With r2SCAN, we obtain for CrBO3 (space group R-3c) a maximum site-projected spin moment of 2.903 Bohr magnetons.